{"formula": "isolated slab with 8 metal-atom layers built from bulk Fm-3m HfO2 in the (100) orientation", "case": "bare, held to its symmetry", "xc": "r²SCAN+rVV10", "remark": "not checked against measurements; keeps its phase only while its symmetry is held", "mean d(M–O_2c) at the surface [angstrom]": 1.95, "average Bader charge of 2-fold coordinated surface O [e]": -1.20, "mean d(M–O_4c) at the surface [angstrom]": 2.24, "average Bader charge of 4-fold coordinated surface O [e]": -1.39}
{"formula": "a free-standing (100) film of 8 cation layers cut from polar orthorhombic (Pca21) ZrO2", "case": "polar axis c, with 2 H2O taken up on each face per 26 Å² cell", "xc": "r²SCAN+rVV10", "remark": "not checked against measurements", "mean d(M–O_2c) at the surface [angstrom]": 2.02, "average Bader charge of 2-fold coordinated surface O [e]": -1.26, "mean d(M–O_3c) at the surface [angstrom]": 2.14, "average Bader charge of 3-fold coordinated surface O [e]": -1.34, "average M–OH bond length for surface OH coordinated to 2 cations [angstrom]": 2.21, "average q_Bader of surface OH bound to 2 cations [e]": -0.70}